Calculated properties

Crystal & Space group & Functional & Remark & Mixing energy relative to Cs$_2$Ca$_2$PAs and Cs$_2$Ca$_2$SbAs in the P4mm structure [meV/atom] \\
\hline
Cs$_4$Ca$_4$SbPAs$_2$ & I4mm & HSE & doubtful: it includes the strain energy of another functional's geometry & 1.073 \\